{"formula": "AuPdIn", "sg": "C2/m", "xc": "SG4", "energy of formation [eV per atom]": -0.4}
{"formula": "LaO₆TaTi", "sg": "P3̄1c, No. 163", "xc": "r2SCAN+D3(BJ)-ATM", "computed smallest direct gap [eV]": 4.048}
{"formula": "AgBiOSe", "sg": "P4/nmm, No. 129", "xc": "SevenNet-l3i5+D3(BJ) (machine-learned potential)", "volume [Å³ per atom]": 19}
{"formula": "AuCuO₄Sc₂", "sg": "P6̄m2, No. 187", "case": "at 4 GPa", "xc": "HSE06", "volume [Å³ per atom]": 13}
{"formula": "MoNbSi₂Y₂", "sg": "P4̄m2, No. 115", "xc": "PBEsol", "remark": "doubtful: the cells may be in different spin or electronic states, so their differences needn't come from the stated change", "Drude plasma energy (mean over directions) [eV]": 3.596, "Drude plasma energy (in the basal plane) [eV]": 3.772, "Drude plasma energy (along c) [eV]": 3.216, "resistivity times mean free path, ρλ (mean over directions) [10⁻¹⁶ Ω m²]": 15.62, "resistivity times mean free path, ρλ (in the basal plane) [10⁻¹⁶ Ω m²]": 14.27, "resistivity times mean free path, ρλ (along c) [10⁻¹⁶ Ω m²]": 19.24}
{"formula": "NbTaTi", "sg": "Imma, No. 74", "case": "on the lattice of TaNbMn", "xc": "HSE06", "remark": "doubtful: it relaxed to a cell whose proportions differ from the given one's by over 8%", "density of states within about 0.2 eV of the Fermi level [states/eV per atom]": 1.102}
{"formula": "Zr2AuB2", "sg": "Cmmm", "xc": "r2SCAN+SOC", "density of states within about 0.2 eV of the Fermi level [states/eV per atom]": 0.469}
{"formula": "PtRh₄", "sg": "I4/m, No. 87", "xc": "PBEsol", "bulk modulus [GPa]": 295}
{"formula": "AgCaGa₃", "sg": "I4̄m2, No. 119", "xc": "PBEsol", "resistivity at 300 K [μΩ cm]": 16}
{"formula": "N₅Nb₄", "sg": "I4/m, No. 87", "case": "+0.75% uniaxial strain along [100]", "xc": "HSEsol", "computed band gap [eV]": 0.0}
{"formula": "Ga2Al5As7", "sg": "R3m", "xc": "PET-OMat-S+D3(BJ) (machine-learned potential)", "elastic Debye temperature [K]": 360.3}
{"formula": "Cl₂FY", "sg": "P6₃/mmc, No. 194", "xc": "LDA", "energy of formation [eV per atom]": -3.2}
{"formula": "MgPb₂Se₄Sn", "sg": "P2/m, No. 10", "case": "+0.75% uniaxial strain along [010]", "xc": "HISS", "computed smallest direct gap [eV]": 0.279}
{"formula": "B₃N₄Ti", "sg": "Pm, No. 6", "xc": "r²SCAN", "remark": "without LO-TO splitting", "top optical phonon [cm⁻¹]": 1234}
{"formula": "CsCuK₄O₂Se", "sg": "P4/mmm, No. 123", "case": "+1.5% uniaxial strain along [001]", "xc": "r2SCAN+D3(BJ)-ATM", "remark": "without LO-TO splitting", "top optical phonon [cm⁻¹]": 631}
{"formula": "InSiTe₃", "sg": "C2/m, No. 12", "xc": "MVS", "hole mass (harmonic mean over directions) [m_e]": 0.480}